DFT results

optB88-vdW//r2SCAN+rVV10 predicts that the reaction Ru(EtCp)(dmpd) → Ru(dmpd)* + EtCp* (Ru(EtCp)(dmpd) = (2,4-dimethylpentadienyl)(ethylcyclopentadienyl)ruthenium) on clean (111) facet of Cu (0.88 nm² cell) (remark: not checked against measurements) has an energy of the adsorbed products relative to the separated reactants of -0.52 eV.

rev-vdW-DF2//r2SCAN+rVV10 gives the reaction O-[C3H9Si]* + HfCl4 → O-HfCl3* + [C3H9Si]Cl at a full inhibitor layer of (dimethylamino)trimethylsilane (bound by SiMe3(NMe2) + H* → SiC3H9* + C2H7N; 3.4 per nm²), less one molecule per cell, on amorphous InGaZnO4 with 6.9 OH per nm² (1.16 nm² cell) (remark: not checked against measurements; includes a rearrangement of the surface; one patch of a glass that a learned potential made; the slab has a lower form) an overall energy change of reaction from isolated reactants to isolated products of -0.53 eV.